{"formula": "L12 GaNi3", "xc": "PBEsol+DMFT", "largest persistent d-electron local moment in the paramagnet [μB]": 0.164, "largest equal-time local magnetic moment of any d shell [μB]": 1.011, "quasiparticle mass enhancement 1/Z": 1.713}
{"formula": "Mn3V4GdO12", "sg": "Im-3", "case": "Vac_Mn^{0} defect, 40-atom host supercell, chemical potentials taken from the elemental phases", "xc": "DFT-PBEsol", "defect formation enthalpy ΔHf [eV]": -0.1}
{"formula": "Ga3Ru2Ca", "sg": "Cmcm", "case": "(1 1 0)-oriented surface, film thickness 6.0 Å", "xc": "hybrid DFT (HSE06)", "WF [eV]": 3.8}
{"formula": "SnSeTe", "sg": "Pnma", "xc": "PET-MAD-S 1.6 (machine-learned potential)", "mean atomic volume [A^3/atom]": 35}